Pb<sub>2</sub>GeTeSe<sub>2</sub> (P3m1, No. 156), temperature: 600, bands: hse06 by Boltzmann transport at a constant relaxation time (r2SCAN's bands fitted to HSE06's, with spin-orbit coupling) -> undoped Seebeck coefficient at 600 K -81 μV K⁻¹
magnesium polonide (R-3m, No. 166) by r²SCAN -> bulk modulus K 44 GPa